Simulation summary

- ZnGa2SiP4 (I-42m): r2SCAN+rVV10 mass per unit volume 3.81 g/cm³, formation energy with respect to competing phases 1 meV per atom, cohesive energy 3.80 eV per atom
- Cr8Hf7WF48 (I4/mmm): r2SCAN+U mass per unit volume 4.15 g/cm³, formation energy with respect to competing phases 76 meV per atom